Simulation summary

Pt-Zn-Ga compound Pt₄Zn₃Ga in I4/mmm, No. 139, (100)-oriented surface, 8.0 Å film / r²SCAN / average nearest-neighbor distance 2.614 Å / slab thickness between the outermost nuclei 6.697 Å / min. internuclear distance 2.535 Å
Nb-Ni compound NbNi₄ in Imma, No. 74, (001)-oriented surface, 6.1 Å film / r²SCAN / average nearest-neighbor distance 2.430 Å / slab thickness between the outermost nuclei 4.734 Å / min. internuclear distance 2.368 Å
arsenopyrite-type RhP2 in P21/c, (100) surface, 5.3 Å film / r²SCAN / average nearest-neighbor distance 2.211 Å / slab thickness between the outermost nuclei 3.313 Å / min. internuclear distance 2.173 Å
ScSbSe in P4/nmm, No. 129, (110)-oriented surface, 13.4 Å film / r²SCAN / average nearest-neighbor distance 2.748 Å / slab thickness between the outermost nuclei 11.36 Å / min. internuclear distance 2.575 Å
barium ruthenium oxide BaRu₂O₈ in C2/m, No. 12, (110)-oriented surface, 9.4 Å film / r²SCAN / average nearest-neighbor distance 1.815 Å / slab thickness between the outermost nuclei 8.563 Å / min. internuclear distance 1.708 Å
Mg-Ti compound MgTi in P4/nmm, No. 129, (101)-oriented surface, 10.9 Å film / r²SCAN / average nearest-neighbor distance 2.794 Å / slab thickness between the outermost nuclei 9.663 Å / min. internuclear distance 2.656 Å
Ag-Cu-In compound Ag₄CuIn in P3m1, No. 156, (112̄0)-oriented surface, 4.4 Å film / r²SCAN / average nearest-neighbor distance 2.675 Å / slab thickness between the outermost nuclei 3.799 Å / min. internuclear distance 2.338 Å
Au-Ag compound AuAg₄, film, in (110) orientation,, about 9 Å thick ({210} on the underlying cubic axes), with Cu for the outermost Ag / PBEsol / average nearest-neighbor distance 2.637 Å / thickness d from the bottommost to the topmost atom 7.244 Å / nearest-neighbour distance from a substitution site to the rest of the slab 2.526 Å
manganese aluminum telluride MnAlTe₄ in P2/m, No. 10, freestanding sheet, 1 layer / r2SCAN+rVV10 / average nearest-neighbor distance 2.705 Å / thickness d from the bottommost to the topmost atom 3.324 Å / unit-cell parameter a 3.741 Å / length of lattice vector b 6.618 Å
iridium tin selenide IrSnSe₄ in C2/m, No. 12, freestanding sheet, 4 layers / r2SCAN+D3(BJ) / average nearest-neighbor distance 2.514 Å / thickness d from the bottommost to the topmost atom 19.85 Å / mean interlayer distance 5.629 Å
Mg2STe in I-42d, (110) surface, 10.7 Å film / HSE06 / average nearest-neighbor distance 2.497 Å / slab thickness between the outermost nuclei 9.053 Å / min. internuclear distance 2.352 Å
MgZn₄S₄Se in Imm2, No. 44, (100)-oriented surface, 3.9 Å film / HSE06 / average nearest-neighbor distance 2.282 Å / slab thickness between the outermost nuclei 2.959 Å / min. internuclear distance 2.245 Å
tungsten tin sulfide WSnS₄ in Cm, No. 8, freestanding sheet, 2 layers / r2SCAN+rVV10 / average nearest-neighbor distance 2.439 Å / thickness d from the bottommost to the topmost atom 9.133 Å / mean interlayer distance 5.982 Å
Y-Pt-In compound Y₂Pt₂In₃ in C2/m, No. 12, (001)-oriented surface, 6.8 Å film / r²SCAN / average nearest-neighbor distance 2.847 Å / slab thickness between the outermost nuclei 6.019 Å / min. internuclear distance 2.797 Å
iron niobium germanide FeNbGe₂ in P4/nmm, No. 129, (100)-oriented surface, 7.2 Å film / PBEsol / average nearest-neighbor distance 2.484 Å / slab thickness between the outermost nuclei 5.667 Å / min. internuclear distance 2.363 Å
Nb-Fe-Ni-Ga compound NbFeNiGa in I4̄m2, No. 119, (100)-oriented surface, 5.8 Å film / r²SCAN / average nearest-neighbor distance 2.465 Å / slab thickness between the outermost nuclei 4.112 Å / min. internuclear distance 2.412 Å
Ti-Mo-Mn compound Ti₂MoMn₃, film, in (110) orientation,, about 8 Å thick, with Fe for the outermost Mn / PBEsol / average nearest-neighbor distance 2.453 Å / thickness d from the bottommost to the topmost atom 6.291 Å / nearest-neighbour distance from a substitution site to the rest of the slab 2.387 Å
barium iridium oxide BaIrO₅ in P1̄, No. 2, (001)-oriented surface, 13.2 Å film / r²SCAN / average nearest-neighbor distance 1.954 Å / slab thickness between the outermost nuclei 11.55 Å / min. internuclear distance 1.792 Å
ZrSeTe in P2₁/m, No. 11, freestanding sheet, 2 layers / r2SCAN+D3(BJ) / average nearest-neighbor distance 2.752 Å / thickness d from the bottommost to the topmost atom 10.22 Å / mean interlayer distance 6.617 Å
Pt₃S₂Te₄, freestanding sheet / r²SCAN / average nearest-neighbor distance 2.527 Å / thickness d from the bottommost to the topmost atom 3.320 Å / unit-cell parameter a 3.816 Å / length of lattice vector b 19.77 Å / average distance between Te and its 3 nearest neighbours 2.674 Å
Sc-Pt-Ga compound ScPtGa in Pnma, No. 62, (010)-oriented surface, 8.7 Å film / r²SCAN / average nearest-neighbor distance 2.585 Å / slab thickness between the outermost nuclei 6.867 Å / min. internuclear distance 2.523 Å
Fe4GaAl5 in P4/mmm, (110) surface, 4.1 Å film / PBEsol / average nearest-neighbor distance 2.518 Å / slab thickness between the outermost nuclei 2.941 Å / min. internuclear distance 2.472 Å
Ag3Al in R-3m, (11-20) surface, 7.2 Å film / r²SCAN / average nearest-neighbor distance 2.727 Å / slab thickness between the outermost nuclei 5.746 Å / min. internuclear distance 2.676 Å
ScAg2Zn in Cmcm, (001) surface, 6.9 Å film / r²SCAN / average nearest-neighbor distance 2.832 Å / slab thickness between the outermost nuclei 4.640 Å / min. internuclear distance 2.807 Å